DFT results

With scalar-relativistic r2SCAN, we obtain for a homonuclear pair of neutral magnesium atoms in isolation (lowest state found, referenced to the free atoms) (remark: not checked against measurements) an E_int at R = 0.1 Å of 10771.6 eV, an E_int at R = 0.125 Å of 7567.3 eV, an E_int at R = 0.15 Å of 5596.6 eV, an E_int at R = 0.2 Å of 3345.8 eV, an E_int at R = 0.25 Å of 2125.3 eV and an E_int at R = 0.3 Å of 1408.4 eV.